{"formula": "BaIr2BP", "sg": "I4mm, tetragonal", "case": "neutral V_P center, simulation box of 25 atoms", "xc": "DFT-r2SCAN", "mean density of states in a window of roughly ±0.4 eV centred on EF [states/eV per atom]": 0.373}
{"formula": "Ag3SeF2", "sg": "Immm, orthorhombic", "xc": "BLYP", "mean density of states in a window of roughly ±0.4 eV centred on EF [states/eV per atom]": 0.234}
{"formula": "TaNb3AsP3", "sg": "Cm, monoclinic", "case": "neutral As_Nb center (site 1 of 6), simulation box of 32 atoms", "xc": "HISS", "mean density of states in a window of roughly ±0.4 eV centred on EF [states/eV per atom]": 0.234}
{"formula": "damiaoite (PtIn2)", "case": "Sn_Pt center, 1 out of 8", "xc": "DFT-r2SCAN", "mean density of states in a window of roughly ±0.4 eV centred on EF [states/eV per atom]": 0.353}
{"formula": "TiAuZnGa", "sg": "Pmmm, orthorhombic", "case": "neutral V_Au center, simulation box of 32 atoms", "xc": "HISS", "mean density of states in a window of roughly ±0.4 eV centred on EF [states/eV per atom]": 0.454}
{"formula": "D019 Mn3Ga", "sg": "P63/mmc, hexagonal", "case": "Na_Mn center, 1 out of 18", "xc": "DFT-PBEsol", "remark": "not the ground state; doubtful", "mean density of states in a window of roughly ±0.4 eV centred on EF [states/eV per atom]": 1.064, "DOS spin polarization near EF [%]": 0.95, "cell spin magnetic moment [μ_B]": 13.79, "max. atomic spin moment ms [μ_B]": 2.263}
{"formula": "NbPtS2Te2", "sg": "P1, triclinic", "xc": "DFT (LDA)", "mean density of states in a window of roughly ±0.4 eV centred on EF [states/eV per atom]": 0.552}
{"formula": "L12 Pt3Ag", "sg": "Pm-3m, cubic", "xc": "DFT-HSE06", "mean density of states in a window of roughly ±0.4 eV centred on EF [states/eV per atom]": 0.613}
{"formula": "TiNi6Ge", "sg": "P4/mmm, tetragonal", "case": "neutral V_Ni center (next to 4 Ge and 8 Ni), simulation box of 32 atoms", "xc": "r2SCAN+rVV10", "mean density of states in a window of roughly ±0.4 eV centred on EF [states/eV per atom]": 0.548}
{"formula": "HfCuAl2", "sg": "P4/mmm, tetragonal", "case": "Zr_Hf center, 1 out of 8", "xc": "HISS", "mean density of states in a window of roughly ±0.4 eV centred on EF [states/eV per atom]": 0.267}
{"formula": "Hf3S5Te", "sg": "P3m1, trigonal", "case": "Sb_Te center, 1 out of 4", "xc": "HSE06+D3(BJ)", "mean density of states in a window of roughly ±0.4 eV centred on EF [states/eV per atom]": 0.150}
{"formula": "A15 Ti3Pd", "case": "Ta_Ti center, 1 out of 24", "xc": "DFT-HSE06", "mean density of states in a window of roughly ±0.4 eV centred on EF [states/eV per atom]": 0.838}
{"formula": "MgTi5", "sg": "P-6m2", "case": "neutral Ti vacancy (site 3 of 3), 24-atom cell", "xc": "optB88-vdW", "mean density of states in a window of roughly ±0.4 eV centred on EF [states/eV per atom]": 1.314}
{"formula": "NaBa2Ta3O9", "sg": "P-3m1, trigonal", "case": "N_O center (4-fold site), 1 out of 18", "xc": "DFT-r2SCAN", "mean density of states in a window of roughly ±0.4 eV centred on EF [states/eV per atom]": 0.178}
{"formula": "trimanganese silicide", "sg": "Fm-3m, cubic", "case": "Fe_Si center, 1 out of 8", "xc": "mBEEF", "remark": "doubtful: the cells may be in different spin or electronic states, so their differences needn't come from the stated change", "mean density of states in a window of roughly ±0.4 eV centred on EF [states/eV per atom]": 0.733, "DOS spin polarization near EF [%]": 20.06, "cell spin magnetic moment [μ_B]": 53.27, "max. atomic spin moment ms [μ_B]": 3.018}
{"formula": "HfPtGe", "sg": "P31m", "xc": "DFT-r2SCAN", "remark": "doubtful: the cell's symmetry or starting geometry may have kept it from a lower structure", "mean density of states in a window of roughly ±0.4 eV centred on EF [states/eV per atom]": 0.362}
{"formula": "Ca3Au2Ga7", "sg": "C2/m", "case": "Y substituting for Ca (16-fold site), 1 in 9", "xc": "DFT-r2SCAN", "mean density of states in a window of roughly ±0.4 eV centred on EF [states/eV per atom]": 0.331}
{"formula": "A15 Nb3Rh", "case": "Mn_Nb center, 1 out of 24", "xc": "DFT-PBEsol", "mean density of states in a window of roughly ±0.4 eV centred on EF [states/eV per atom]": 0.923, "DOS spin polarization near EF [%]": 0.97, "max. atomic spin moment ms [μ_B]": 2.189}
{"formula": "La2AuZn4Al3", "sg": "P-4m2, tetragonal", "case": "neutral V_Al center (5-fold site), simulation box of 30 atoms", "xc": "DFT-r2SCAN", "mean density of states in a window of roughly ±0.4 eV centred on EF [states/eV per atom]": 0.494}
{"formula": "TaVN", "sg": "P3m1", "case": "Nb substituting for Ta, 1 in 9", "xc": "DFT-r2SCAN", "mean density of states in a window of roughly ±0.4 eV centred on EF [states/eV per atom]": 0.524}
{"formula": "Pt3Ag5", "sg": "P4/mmm", "case": "Cd substituting for Ag (site 2 of 3), 1 in 20", "xc": "DFT-PBEsol", "remark": "doubtful", "mean density of states in a window of roughly ±0.4 eV centred on EF [states/eV per atom]": 0.717}
{"formula": "A15 Ta3Au", "case": "Re_Ta center, 1 out of 24", "xc": "r2SCAN+rVV10", "mean density of states in a window of roughly ±0.4 eV centred on EF [states/eV per atom]": 1.014}
{"formula": "Hf5ZrC2N4", "sg": "P-3m1, trigonal", "case": "neutral V_Hf center (site 2 of 3), simulation box of 36 atoms", "xc": "r2SCAN-L", "mean density of states in a window of roughly ±0.4 eV centred on EF [states/eV per atom]": 0.228}
{"formula": "Cu2SiSe3", "sg": "Imm2, orthorhombic", "case": "neutral V_Se center (next to 3 Cu and 1 Si), simulation box of 30 atoms", "xc": "DFT-PBEsol", "mean density of states in a window of roughly ±0.4 eV centred on EF [states/eV per atom]": 0.169}
{"formula": "Pt3Au2", "sg": "P-3m1, trigonal", "case": "neutral V_Pt center (next to 6 Au and 6 Pt), simulation box of 35 atoms", "xc": "DFT-r2SCAN", "mean density of states in a window of roughly ±0.4 eV centred on EF [states/eV per atom]": 0.905}
{"formula": "Ti4Ru5Si", "sg": "P4/mmm, tetragonal", "case": "neutral Si_Ru center (site 3 of 3), simulation box of 40 atoms", "xc": "DFT-PBEsol", "mean density of states in a window of roughly ±0.4 eV centred on EF [states/eV per atom]": 0.380}
{"formula": "La2Au3Al4Ge", "sg": "P-4m2", "case": "neutral Ge interstitial, 30-atom cell", "xc": "DFT-HSE06", "mean density of states in a window of roughly ±0.4 eV centred on EF [states/eV per atom]": 0.253}
{"formula": "HfTi2S3Se3", "sg": "Cm, monoclinic", "xc": "rev-vdW-DF2", "mean density of states in a window of roughly ±0.4 eV centred on EF [states/eV per atom]": 0.299}
{"formula": "AgCuNiSn", "sg": "R-3m", "case": "neutral Sn vacancy (next to 6 Cu and 2 Ni), 32-atom cell", "xc": "DFT-r2SCAN", "mean density of states in a window of roughly ±0.4 eV centred on EF [states/eV per atom]": 0.400}
{"formula": "TiIr3", "sg": "P63/mmc, hexagonal", "xc": "DFT-PBEsol", "mean density of states in a window of roughly ±0.4 eV centred on EF [states/eV per atom]": 0.836}
{"formula": "HfNi4Al3", "sg": "P4/mmm, tetragonal", "case": "Ga_Al center (site 3 of 3), 1 out of 12", "xc": "DFT-r2SCAN", "mean density of states in a window of roughly ±0.4 eV centred on EF [states/eV per atom]": 0.501}
{"formula": "Ta3NbV2C6", "sg": "P3m1", "xc": "DFT-PBEsol", "mean density of states in a window of roughly ±0.4 eV centred on EF [states/eV per atom]": 0.398}